Simulation summary

| crystal | space group | case | observed | method | remark | result |
|---|---|---|---|---|---|---|
| VIn$_{15}$P$_{16}$ | I$\bar{4}$3m, No. 217 | - | - | r2SCAN+rVV10 | - | calculated density 4.68 g/cc; decomposition energy (negative if stable) 46 meV per atom; E$_{coh}$ per atom 3.51 eV/atom |
| GaAs | P42/mnm | - | GaAs (F-43m): band gap = 1.5 eV (0 K); GaAs (sphalerite, F-43m): band gap = 1.43 eV (at Γ); GaAs (zincblende, F-43m): density = 5.31 g/cm³ (300 K) | HSE06 | - | theoretical direct band gap 1.31 eV; theoretical electronic band gap E$_{g}$ with SOC included 1.20 eV; calculated density 4.96 g/cc; decomposition energy (negative if stable) 80 meV per atom |
| Sr$_{4}$UON$_{4}$ | I4/m, No. 87 | face: (0 0 1) | - | r²SCAN | - | mean surface energy of the equilibrium morphology 0.77 J/m²; percentage area of the main crystallographic form in the equilibrium habit 50 %; flatness of the equilibrium crystal habit 1.23; elongation of the equilibrium crystal habit 1; Wadell sphericity of the Wulff polyhedron 0.83; ΔE$_{f}$ (5 nm particle) -1.498 eV/atom |
| KMo$_{6}$S$_{12}$ | P$\bar{1}$, No. 2 | - | - | r²SCAN | - | magnetization M 0.00 μB per atom |
| Zr$_{3}$Co$_{11}$Cd$_{2}$B$_{2}$ | R$\bar{3}$m, No. 166 | - | - | r²SCAN | - | enthalpy of formation -0.20 eV/atom |
| NbMo$_{3}$O$_{11}$ | P2$_{1}$/m, No. 11 | - | - | r2SCAN+U+rVV10 | - | atomic volume 15.1 Å³ per atom |
| Ag$_{2}$UW$_{2}$O$_{10}$ | Pnma, No. 62 | (0 0 1)-oriented surface | - | r²SCAN | - | surface energy σ 0.39 J/m² |
| RbCdCl3 | Pnma | carriers: electrons | - | PBEsol, with HSE06's band energies | - | electron mobility μ$_{e}$ along the most favorable axis, from full electron–phonon matrix elements 37 cm² V⁻¹ s⁻¹; product of the electron mobility and the 3/2 power of the relative DOS effective mass 7 cm² V⁻¹ s⁻¹; electron transport lifetime τ$_{tr}$ 7 fs; magnitude of the Seebeck coefficient at an electron concentration of 10¹⁸ cm⁻³ in that model 340 μV K⁻¹; acoustic phonon contribution to electron resistivity (to the nearest 5%) 0.00 %; m*$_{DOS}$ (electrons, HSE06 bands) 0.35 m0 |
| Dy2O3 | R-3m | - | Dy2O3 (Ia-3): band gap = 5.0 eV | HSE06 | 4f levels left out | theoretical bandgap 4.91 eV |
| strontium ferrate(VI) | P2$_{1}$/c, No. 14 | - | - | r²SCAN | - | enthalpy of formation -1.86 eV/atom |
| ordered Ge$_{0.2}$Si$_{0.8}$C | P2$_{1}$, No. 4 | - | - | QSGW with the vertex | - | fundamental gap from vertex-corrected quasiparticle self-consistent GW 3.89 eV; minimum direct band gap from QSGW with vertex corrections 4.05 eV |
| Pt$_{3}$Te$_{8}$ | P$\bar{3}$m1, No. 164 | - | - | r²SCAN | - | atomic volume 27.0 Å³ per atom |
| Hf$_{10}$C$_{6}$As$_{5}$ | P$\bar{6}$m2, No. 187 | - | - | r²SCAN | - | calculated density 11.41 g/cc; decomposition energy (negative if stable) 70 meV per atom; E$_{coh}$ per atom 6.89 eV/atom; density of states at the Fermi level 0.38 per eV per atom |
| Cs2CaHgF6 | Fm-3m | - | - | HSE06 | - | theoretical bandgap 5.48 eV |
| Ca$_{2}$Ir | Fm$\bar{3}$m, No. 225 | (1 1 1)-oriented surface | - | r2SCAN+rVV10 | - | surface energy σ 0.78 J/m² |
| Ti2Cu2P3 | P63/mmc | - | - | r²SCAN | - | magnetization M 0.00 μB per atom |